DFT results

the HfTi<sub>2</sub>O (100) surface (#65) (11.4 Å film) was studied in PBEsol, where its vacuum work function equals 4.0 eV.
the U<sub>2</sub>Ni<sub>2</sub>In (100) surface (#127) (3.7 Å film) was studied in BEEF-vdW, where its net magnetization equals 0.9 μB/atom.